Relaxed structures from a DFT study of C on In's site at the In core of the 90° Shockley partial in InP (F-43m)

They can include metastable forms and reference structures, such as a clean host or a free molecule. Learned potentials proposed many of the starting structures, and made any amorphous part.

The defect in the dipole's cell (CIn287P288, charge +3), relaxed in r2SCAN:
576
Lattice="20.4103 -20.5032 0.021 22.9027 20.5032 -0.0398 0 0 16.707" pbc="T T T"
In 23.621 -16.652 0.014
P 11.415 -10.674 0.021
P 28.303 -7.269 -0.003
In 8.947 -6.381 0.013
In 30.708 -6.449 0.02
P 30.783 -3.882 0.005
P 37.692 -3.935 -0.004
P 8.836 -3.815 0.014
In 3.959 -2.986 0.007
P 19.354 -0.46 -0.008
In 1.119 0.434 0.002
In 8.25 0.419 0.044
P 36.882 2.934 -0.008
P 17.4 6.378 -0.007
P 24.602 6.424 -0.011
P 31.884 6.353 0.036
In 34.308 7.242 -0.008
In 19.813 7.253 -0.014
In 27.029 7.265 -0.004
P 12.663 9.747 -0.014
P 19.824 9.804 -0.002
P 27.054 9.826 -0.009
In 15.045 10.62 0.027
In 22.225 10.682 -0.014
In 29.474 10.679 0.006
P 22.175 13.24 -0.018
P 29.439 13.246 -0.015
In 17.391 14.022 -0.008
In 24.58 14.098 -0.023
In 19.637 17.493 -0.033
P 3.557 -0.442 0.068
In 31.871 3.773 0.109
P 15.007 13.163 0.084
In 33.185 -3.095 0.285
P 33.931 -0.623 0.898
P 15.621 -0.147 1.556
P 36.004 -0.633 1.74
P 12.712 -3.735 1.927
In 15.181 -2.839 1.914
In 11.505 0.626 1.869
In 12.659 -6.334 2.03
P 30.045 -0.51 2.002
In 25.386 0.444 1.987
In 18.2 0.491 2.021
In 40.854 0.451 2.038
P 11.415 3.111 2.03
In 13.876 3.743 2.032
P 13.875 6.304 2.023
In 9.055 7.291 2.034
In 23.223 17.511 2.049
P 22.855 20.06 2.046
P 17.63 -17.503 2.089
In 20.037 -16.639 2.096
P 19.911 -14.083 2.095
P 27.085 -14.065 2.074
In 15.03 -13.268 2.099
In 22.317 -13.236 2.094
P 15.035 -10.683 2.095
P 22.284 -10.679 2.088
P 29.452 -10.679 2.076
In 31.869 -9.922 2.084
In 10.211 -9.781 2.114
In 17.458 -9.817 2.098
In 24.685 -9.823 2.088
P 31.851 -7.386 2.089
P 24.721 -7.268 2.084
P 10.22 -7.187 2.1
P 17.513 -7.239 2.098
In 19.948 -6.41 2.087
In 27.122 -6.427 2.083
P 27.225 -3.87 2.072
P 5.217 -3.82 2.109
P 20.098 -3.844 2.093
In 29.625 -3.053 2.09
In 36.513 -3.146 2.099
In 22.529 -2.978 2.074
In 7.63 -2.929 2.139
P 22.932 -0.434 2.056
In 4.796 0.436 2.134
P 4.404 2.979 2.078
P 18.498 3.009 2.078
P 25.707 2.989 2.057
In 35.547 3.716 2.078
In 28.17 3.818 2.068
In 6.76 3.897 2.051
In 20.926 3.881 2.067
P 35.509 6.315 2.068
P 21 6.424 2.079
P 28.243 6.385 2.078
In 16.238 7.239 2.087
In 30.679 7.23 2.129
In 23.412 7.289 2.076
P 16.24 9.778 2.106
P 23.434 9.843 2.077
P 30.703 9.813 2.094
In 18.631 10.652 2.088
In 25.848 10.697 2.077
P 18.582 13.202 2.089
P 25.809 13.259 2.069
In 20.967 14.083 2.073
In 28.223 14.12 2.075
P 20.837 16.639 2.055
In 34.226 -6.547 2.218
P 7.276 -0.378 2.248
P 33.035 2.876 2.247
P 34.165 -4.01 2.406
In 32.349 0.407 2.647
P 12.352 -0.493 3.954
In 28.825 0.417 4.035
In 37.088 0.426 3.99
In 16.278 -6.286 4.133
P 16.36 -3.667 4.086
In 11.59 -2.994 4.107
In 18.868 -2.958 4.146
P 26.433 -0.447 4.125
P 39.572 -0.436 4.056
In 21.72 0.447 4.13
In 14.706 0.505 4.082
P 36.855 2.97 4.148
In 39.293 3.842 4.13
In 24.504 3.858 4.143
P 10.268 6.505 4.123
In 12.695 7.215 4.125
P 12.666 9.762 4.149
P 24.438 16.651 4.142
In 19.638 17.527 4.131
P 21.232 -17.511 4.184
In 23.628 -16.652 4.188
P 16.277 -14.098 4.182
P 23.508 -14.101 4.183
In 18.694 -13.234 4.183
In 25.899 -13.246 4.18
P 11.422 -10.681 4.194
P 18.672 -10.669 4.182
P 25.855 -10.698 4.176
In 28.25 -9.873 4.17
In 13.834 -9.768 4.172
In 21.09 -9.827 4.177
P 21.136 -7.266 4.174
P 28.25 -7.334 4.173
P 13.854 -7.171 4.152
In 30.667 -6.609 4.183
In 23.546 -6.408 4.17
In 9.014 -6.276 4.197
P 30.641 -4.086 4.163
P 23.682 -3.85 4.164
P 37.705 -3.907 4.2
P 9.037 -3.661 4.2
In 3.935 -2.991 4.188
In 26.092 -2.994 4.158
P 3.557 -0.444 4.176
P 19.234 -0.412 4.159
In 1.142 0.441 4.152
P 29.357 2.936 4.179
P 14.974 3.014 4.17
P 22.071 2.988 4.152
P 7.903 3.096 4.158
In 17.371 3.879 4.187
In 10.261 3.991 4.18
P 31.881 6.346 4.24
P 17.42 6.416 4.18
P 24.611 6.418 4.156
In 34.312 7.231 4.163
In 19.82 7.273 4.174
In 27.036 7.275 4.161
P 19.832 9.818 4.174
P 27.075 9.843 4.161
In 15.056 10.606 4.203
In 22.23 10.688 4.168
In 29.497 10.717 4.174
P 22.175 13.241 4.161
P 29.497 13.301 4.159
In 17.395 14.041 4.183
In 24.577 14.096 4.156
In 31.855 3.765 4.329
P 15.029 13.141 4.257
In 8.374 0.582 4.388
In 32.925 -3.132 4.486
P 32.246 -0.643 5.126
In 10.875 0.586 5.753
P 30.165 -0.649 5.945
P 36.126 -0.504 6.135
In 40.824 0.439 6.147
P 17.494 -7.186 6.222
In 19.936 -6.388 6.247
P 20.071 -3.825 6.23
In 29.586 -3.146 6.24
In 22.507 -2.973 6.24
P 22.889 -0.428 6.222
In 25.32 0.458 6.224
P 11.448 3.037 6.2
P 25.68 2.998 6.241
In 28.129 3.847 6.236
In 20.913 3.858 6.248
P 13.852 6.418 6.24
In 9.071 7.289 6.235
In 23.416 7.277 6.247
P 25.802 13.243 6.242
In 20.975 14.102 6.246
In 28.214 14.098 6.243
P 20.836 16.659 6.224
In 23.223 17.528 6.227
P 22.861 20.079 6.195
P 17.606 -17.511 6.263
In 20.021 -16.648 6.271
P 19.901 -14.087 6.276
P 27.095 -14.066 6.276
In 15.073 -13.216 6.269
In 22.31 -13.242 6.273
P 22.276 -10.683 6.271
P 29.459 -10.678 6.26
P 15.05 -10.642 6.258
In 31.874 -9.911 6.266
In 10.214 -9.784 6.282
In 17.463 -9.767 6.25
In 24.677 -9.83 6.264
P 31.857 -7.369 6.287
P 24.705 -7.276 6.264
P 10.225 -7.192 6.28
In 27.11 -6.455 6.264
In 12.659 -6.319 6.271
P 27.186 -3.902 6.26
P 5.2 -3.848 6.265
P 12.731 -3.725 6.283
In 36.507 -3.051 6.271
In 7.606 -2.94 6.278
In 15.226 -2.892 6.272
P 7.028 -0.436 6.319
P 15.628 -0.35 6.33
In 4.643 0.435 6.292
In 18.094 0.449 6.294
P 4.391 2.988 6.261
P 18.506 2.982 6.261
In 35.642 3.842 6.277
In 6.757 3.892 6.27
In 13.827 3.882 6.274
P 21.009 6.411 6.254
P 28.231 6.407 6.257
P 35.56 6.405 6.253
In 16.245 7.265 6.276
In 30.664 7.256 6.304
P 16.249 9.804 6.294
P 23.437 9.833 6.252
P 30.698 9.831 6.268
In 18.642 10.661 6.264
In 25.849 10.683 6.25
P 18.596 13.207 6.263
In 34.241 -6.536 6.36
P 33.222 2.935 6.428
P 34.192 -3.994 6.479
In 33.843 0.457 6.818
P 10.569 -0.45 8.093
P 26.609 -0.432 8.242
In 29.113 0.427 8.182
In 37.363 0.404 8.169
In 28.286 -9.821 8.349
P 13.887 -7.223 8.336
P 21.118 -7.242 8.346
In 16.318 -6.368 8.345
In 23.536 -6.393 8.346
P 37.695 -3.925 8.35
P 16.452 -3.802 8.336
P 23.672 -3.829 8.336
In 18.909 -2.981 8.339
In 26.088 -2.963 8.335
In 11.26 -2.928 8.277
P 19.335 -0.445 8.322
P 39.754 -0.448 8.282
In 21.749 0.45 8.315
P 36.884 2.938 8.345
P 7.939 2.982 8.335
P 22.083 2.992 8.334
P 29.387 2.967 8.304
P 15.036 3.098 8.344
In 10.291 3.897 8.303
In 17.404 3.927 8.345
In 24.503 3.871 8.333
In 39.296 3.861 8.325
P 10.267 6.437 8.309
P 24.605 6.423 8.341
In 34.307 7.244 8.346
In 12.662 7.26 8.329
In 19.851 7.301 8.344
In 27.028 7.264 8.349
P 12.659 9.789 8.338
P 27.055 9.825 8.345
In 22.246 10.705 8.34
P 29.437 13.24 8.339
P 22.186 13.259 8.336
In 17.395 14.034 8.346
In 24.59 14.109 8.331
P 24.457 16.665 8.315
In 19.64 17.5 8.32
P 21.226 -17.512 8.359
In 23.62 -16.65 8.367
P 16.281 -14.08 8.363
P 23.518 -14.092 8.359
In 18.693 -13.205 8.36
In 25.901 -13.203 8.353
P 11.416 -10.673 8.376
P 25.882 -10.656 8.351
P 18.656 -10.631 8.352
In 13.837 -9.8 8.355
In 21.081 -9.807 8.352
P 28.308 -7.271 8.352
In 30.718 -6.464 8.373
In 8.945 -6.387 8.371
P 30.788 -3.894 8.359
P 8.849 -3.827 8.373
In 3.963 -2.98 8.362
P 3.557 -0.437 8.415
In 1.121 0.436 8.353
In 8.18 0.415 8.413
P 31.883 6.353 8.389
P 17.458 6.458 8.354
P 19.849 9.844 8.352
In 15.05 10.636 8.382
In 29.474 10.675 8.36
P 15.01 13.178 8.438
In 31.867 3.772 8.461
In 33.188 -3.098 8.638
In 14.565 0.597 8.552
P 33.932 -0.624 9.251
In 12.089 0.589 9.846
P 36.005 -0.631 10.094
P 12.745 -3.711 10.299
P 30.04 -0.512 10.348
In 25.378 0.447 10.335
P 17.631 -17.5 10.442
In 20.038 -16.634 10.447
P 19.911 -14.076 10.441
P 27.095 -14.064 10.429
In 22.318 -13.231 10.443
P 15.034 -10.674 10.45
P 22.283 -10.673 10.435
P 29.458 -10.685 10.434
In 24.685 -9.819 10.437
P 24.716 -7.263 10.429
In 19.931 -6.394 10.443
In 27.12 -6.424 10.432
In 12.663 -6.3 10.391
P 27.22 -3.866 10.418
P 20.073 -3.828 10.445
In 29.623 -3.057 10.438
In 22.509 -2.967 10.428
In 15.261 -2.906 10.424
P 22.925 -0.425 10.397
In 18.274 0.443 10.443
In 40.86 0.454 10.393
P 4.4 2.981 10.431
P 11.445 3.027 10.381
P 18.533 2.99 10.421
P 25.71 2.991 10.409
In 35.547 3.718 10.431
In 28.17 3.82 10.421
In 6.758 3.897 10.398
In 20.926 3.872 10.423
In 13.791 3.957 10.377
P 35.51 6.318 10.422
P 21.018 6.422 10.431
P 28.245 6.388 10.432
P 13.859 6.475 10.434
In 9.073 7.284 10.388
In 16.26 7.282 10.436
In 23.421 7.291 10.431
P 23.442 9.846 10.431
P 30.706 9.816 10.448
In 18.644 10.676 10.44
In 25.853 10.699 10.432
P 18.589 13.223 10.444
P 25.812 13.26 10.424
In 20.975 14.095 10.426
In 28.226 14.12 10.43
P 20.841 16.649 10.409
In 23.227 17.518 10.402
P 22.863 20.067 10.403
In 15.03 -13.26 10.453
In 31.876 -9.928 10.459
In 10.214 -9.775 10.469
In 17.451 -9.786 10.454
P 31.856 -7.39 10.452
P 10.23 -7.184 10.456
P 17.49 -7.202 10.466
P 5.221 -3.821 10.462
In 36.515 -3.143 10.454
In 7.64 -2.935 10.496
P 15.898 -0.42 10.544
In 4.776 0.437 10.493
In 30.68 7.232 10.483
P 16.253 9.818 10.465
In 34.229 -6.545 10.575
P 7.236 -0.393 10.617
P 33.034 2.876 10.599
P 34.167 -4.008 10.762
In 32.345 0.408 10.994
P 12.36 -0.423 12.279
In 37.088 0.426 12.344
P 39.573 -0.435 12.409
In 28.825 0.418 12.383
P 14.97 2.999 12.443
P 21.233 -17.511 12.536
In 23.628 -16.652 12.541
P 16.278 -14.099 12.533
P 23.508 -14.1 12.533
In 18.695 -13.235 12.53
In 25.899 -13.246 12.527
P 11.423 -10.679 12.549
P 18.672 -10.67 12.525
P 25.854 -10.697 12.525
In 28.25 -9.872 12.521
In 13.833 -9.763 12.529
In 21.089 -9.826 12.526
P 21.135 -7.265 12.519
P 28.249 -7.333 12.522
P 13.856 -7.167 12.513
In 30.666 -6.608 12.54
In 23.544 -6.406 12.519
In 9.026 -6.258 12.545
P 30.64 -4.084 12.515
P 23.681 -3.847 12.508
In 3.935 -2.992 12.537
In 18.884 -2.965 12.535
In 26.091 -2.99 12.506
In 11.627 -2.9 12.458
P 3.563 -0.444 12.549
P 26.433 -0.442 12.473
In 1.147 0.441 12.515
In 21.8 0.449 12.523
P 29.358 2.937 12.531
P 22.093 2.994 12.51
P 36.854 2.97 12.501
P 7.907 3.102 12.507
In 39.293 3.842 12.484
In 17.357 3.872 12.482
In 24.52 3.865 12.502
In 10.286 3.958 12.461
P 17.425 6.412 12.522
P 24.62 6.424 12.514
P 10.271 6.483 12.484
In 34.313 7.232 12.517
In 19.823 7.273 12.511
In 27.043 7.281 12.516
P 12.662 9.769 12.547
P 19.835 9.819 12.524
P 27.081 9.849 12.517
In 22.232 10.689 12.518
In 29.503 10.725 12.527
P 22.176 13.242 12.514
P 29.507 13.309 12.512
In 17.395 14.043 12.539
In 24.578 14.097 12.509
P 24.438 16.652 12.495
In 19.639 17.528 12.486
In 16.288 -6.306 12.564
P 37.705 -3.906 12.556
P 16.385 -3.702 12.606
P 9.066 -3.644 12.552
P 19.353 -0.433 12.568
In 14.733 0.474 12.647
P 31.882 6.347 12.594
In 12.688 7.224 12.557
In 15.054 10.609 12.563
P 15.029 13.144 12.617
In 8.335 0.586 12.731
In 31.855 3.766 12.682
In 32.924 -3.132 12.838
P 32.246 -0.642 13.475
In 10.858 0.629 14.009
P 30.166 -0.645 14.296
P 36.124 -0.506 14.488
In 40.822 0.436 14.502
P 11.439 3.042 14.549
P 17.606 -17.513 14.616
In 20.021 -16.652 14.623
P 19.9 -14.092 14.623
P 27.086 -14.067 14.63
In 15.072 -13.224 14.622
In 22.309 -13.246 14.623
P 15.052 -10.652 14.609
P 22.275 -10.687 14.618
P 29.453 -10.68 14.614
In 31.865 -9.901 14.644
In 10.217 -9.777 14.635
In 17.475 -9.807 14.613
In 24.675 -9.832 14.612
P 24.706 -7.278 14.611
P 10.23 -7.181 14.633
P 17.525 -7.238 14.605
In 27.109 -6.454 14.614
In 19.957 -6.409 14.611
In 12.665 -6.308 14.625
P 27.187 -3.901 14.608
P 5.198 -3.849 14.616
P 20.106 -3.848 14.597
In 29.585 -3.141 14.589
In 36.505 -3.054 14.626
In 7.606 -2.954 14.608
In 22.536 -2.982 14.603
P 22.941 -0.439 14.609
In 25.359 0.459 14.594
P 4.394 2.985 14.615
P 18.506 3.007 14.584
P 25.691 3.002 14.601
In 13.867 3.709 14.575
In 35.641 3.839 14.631
In 6.758 3.892 14.613
In 20.935 3.877 14.594
In 28.138 3.851 14.593
P 13.877 6.281 14.637
P 21.005 6.421 14.603
P 28.236 6.411 14.612
P 35.559 6.401 14.607
In 16.231 7.236 14.61
In 9.061 7.286 14.574
In 23.418 7.282 14.601
P 16.241 9.776 14.649
P 23.434 9.835 14.606
P 30.702 9.836 14.623
In 18.634 10.644 14.613
In 25.849 10.684 14.604
P 18.591 13.192 14.617
P 25.801 13.244 14.596
In 20.97 14.093 14.599
In 28.215 14.097 14.593
P 20.834 16.652 14.578
In 23.221 17.523 14.581
P 22.858 20.075 14.551
P 31.851 -7.362 14.651
In 34.237 -6.536 14.718
P 12.721 -3.703 14.652
P 7.053 -0.445 14.698
In 4.658 0.434 14.666
In 18.221 0.486 14.652
In 30.669 7.26 14.658
P 34.189 -3.994 14.835
In 15.197 -2.854 14.757
P 33.221 2.934 14.781
P 15.64 -0.16 15.106
In 33.842 0.456 15.17
P 10.741 -0.405 16.449
In 29.129 0.427 16.54
In 37.361 0.4 16.522
In 11.243 -2.937 16.64
P 39.75 -0.454 16.634
P 26.633 -0.437 16.61
In 10.265 3.933 16.61
P 21.227 -17.514 16.713
P 16.28 -14.087 16.716
P 23.511 -14.095 16.713
In 18.698 -13.228 16.715
In 25.892 -13.204 16.704
P 18.669 -10.661 16.711
P 25.875 -10.657 16.703
In 13.84 -9.814 16.706
In 21.088 -9.824 16.708
In 28.276 -9.82 16.699
P 21.138 -7.261 16.705
P 13.889 -7.235 16.683
In 16.327 -6.416 16.701
In 23.55 -6.404 16.703
P 16.498 -3.846 16.699
P 23.694 -3.841 16.696
In 18.949 -3.004 16.695
In 26.104 -2.966 16.692
In 21.786 0.451 16.683
C 15.327 0.731 16.681
P 15.043 2.536 16.665
P 7.94 2.979 16.688
P 22.075 2.994 16.688
P 29.392 2.968 16.66
In 17.385 3.842 16.68
In 24.508 3.873 16.688
In 39.294 3.855 16.679
P 10.258 6.457 16.66
In 12.675 7.21 16.676
P 24.453 16.657 16.668
